{"formula": "elementary step AlCl2* + CuI* → AlCl2I* + Cu* on Al-terminated θ-CuAl2(001)", "xc": "optB88-vdW//rev-vdW-DF2", "remark": "this method puts whole depositions too far uphill; the surface itself rearranges", "reaction energy for separately adsorbed reactants and products [eV]": 0.17}
{"formula": "otherwise H-covered Ge(001)-2×1", "case": "reaction CH3* + H* → CH4(g) (recombinative desorption) at the two atoms of one dimer (Ge-CH3 and Ge-H), 2.56 nm² cell", "xc": "rev-vdW-DF2//r2SCAN+rVV10", "remark": "not checked against measurements", "reaction energy including product desorption [eV]": 0.67, "reaction energy ΔE before by-product desorption, products adsorbed [eV]": 0.52, "desorption energy of the volatile product [eV]": 0.15}